Computed values

BiSbSTe2 in R3m was studied in PBE+D3(BJ), where its cell volume per atom equals 29.4 A^3/atom.
Within PET-OMat-S (machine-learned potential), hexagonal AgIn in P-6m2 is found to have a cell volume per atom of 21.5 A^3/atom.
Within PET-OMAD-S (machine-learned potential), cubic In2AgZn in Fm-3m is found to have a cell volume per atom of 20.2 A^3/atom.
Within r2SCAN, orthorhombic YSc3AlN5 in Imm2 (+1.2% isotropic strain within the (010) plane) is found to have a cell volume per atom of 11.7 A^3/atom.